compound & case & functional & remark & result \\
\hline
amorphous SiO$_{2}$ with 4.1 OH per 100 Å² of surface & reaction O-H* + SiH3(NSi2H6) → O-SiH2(NSi2H6)* + H2, 1.45 nm² of surface per supercell & ωB97M-V//r2SCAN+rVV10 & r2SCAN+rVV10 missed its lab check on barriers; one patch of a glass that a learned potential made; the slab has a lower form & activation barrier (from the adsorbed state) 1.74 eV; transition-state energy (relative to the separated reactants) 0.96 eV \\
F-terminated Si(100)-(2×1), one F per dimer atom & etch step (*O)2(*SiF)SiF + F(g) → (*O)(*SiF)SiF2 + *O• (F• breaking the Si-O back bond, from the Si side; O inserted in two of its back bonds), periodic surface cell, 1.18 nm² in area & r2SCAN+rVV10 & this method missed its lab check on barriers; a barrierless path may exist; its electronic state is in doubt; semilocal DFT tends to lower or remove radicals' barriers; the saddle covers only a later part of the step & activation barrier (from the start of the path) 0.07 eV; transition-state energy (relative to the separated reactants) -3.09 eV; overall barrier (largest rise from any state to a later one) 0.07 eV \\